* CH3CHCHCH2 adsorbed on the Mo (110) facet: rev-vdW-DF2 total net Bader charge summed over the adsorbate atoms -0.88 e, adsorption-induced work function change at a coverage of one adsorbate per 1.12 nm² -0.73 eV, upper end of the adsorbate's harmonic vibrational spectrum 3056 1/cm